Q: What does LDA give for AuTa2Si (P4/mmm)?
A: The D(E) averaged from about 0.2 eV below to about 0.2 eV above E_F is 0.495 states/eV per atom and the ⟨v_F⟩ is 4.609 10⁵ m/s.

Task: estimate the r²SCAN result for GaRu2W (P4/mmm).
Answer: unit-cell parameter a 2.985 Å, length of lattice vector c 6.312 Å, mass per unit volume 13.46 g cm⁻³ and average nearest-neighbour interatomic distance 2.615 Å

Task: estimate the r²SCAN result for Pb3SnIr2 (Pn-3m) (strained +4.5% in shear between [001] and [110]).
Answer: lowest zone-centre optic mode frequency (negative when imaginary) 40.41 1/cm

Task: estimate the GGA-PBEsol result for LuFrSe2 (R-3m) (biaxially strained by +1.6% in the (10-10) plane).
Answer: theoretical minimum direct band gap 1.611 eV

Q: What does LDA give for Ga6Si5 (R-3c) (remark: doubtful: it includes the strain energy of another functional's geometry)?
A: The E_f is 0.14 eV atom⁻¹.

Q: What does rSCAN give for Ta2Ti2GeSi (P4mm)?
A: The D(E) averaged from about 0.2 eV below to about 0.2 eV above E_F is 0.538 states/eV per atom.

Task: estimate the r²SCAN result for BiCu2LaO2Se2 (P4mm) (biaxially strained by +1% in the (100) plane).
Answer: lowest zone-centre optic mode frequency (negative when imaginary) 35.36 1/cm

Task: estimate the GGA-PBEsol result for MgGeN2 (Cm).
Answer: mean atomic volume 11.8 Å3/atom